Computed values

NbMo2PtTe8 in P2/m; optB88-vdW; density of states within about 0.4 eV of the Fermi energy: 0.805 states/eV per atom
Rh5Al3 in Cmmm; PET-MAD-S 1.6 (machine-learned potential); E_form: -0.80 eV atom⁻¹
CoIrLu2 in #123; DFT (LDA); density of states within about 0.2 eV of the Fermi energy: 0.465 states/eV per atom; mean magnitude of the group velocity on the Fermi surface: 3.554 10⁵ m/s; maximum site-projected spin moment: 0.000 μ_B
AgScTeS in I212121; DFT (r2SCAN); density: 4.529 g/cm^3; average nearest-neighbour interatomic distance: 2.573 Å; a-axis lattice constant: 6.024 Å; cell length b: 6.283 Å; lattice parameter c: 12.11 Å; average of the 4 shortest interatomic distances from the Sc site: 2.622 Å
Sn3Sb4 in P-43m, at 2 GPa; MACE-MPA-0 (machine-learned potential); volume per atom: 33.0 Å³/atom
Sn2GePb in P-6m2; mBEEF; density of states within about 0.2 eV of the Fermi energy: 0.160 states/eV per atom
As3Ga2K2 in #14, under uniaxial strain of +2.25% in the [100] direction; GAM; me*: 0.16 m_e
Fe3IrPd2Rh2 in #69; MACE-MPA-0 (machine-learned potential) (remark: without LO-TO splitting); highest phonon wavenumber at q = 0 (without LO–TO splitting): 235 cm^-1
PbFCl-type lanthanum sulfofluoride; hybrid DFT (HSE06); computed minimum vertical band gap: 2.195 eV [measured: optical gap 3.0 eV (tetragonal, PbFCl type, diffuse reflectance)]
AgZn2GaS4 in Aem2; MACE-MPA-0 (machine-learned potential); transverse acoustic velocity vT in polycrystalline form: 2.385 km/s; Debye temperature (elastic): 287.6 K
Na3O4Re in #44; DFT (r2SCAN); directionally averaged hole effective mass (harmonic mean): 1.817 m_e
HgMg2S4Zn in #8, (010) plane strained biaxially by +1.5%; hybrid DFT (HSE06); computed energy gap: 2.30 eV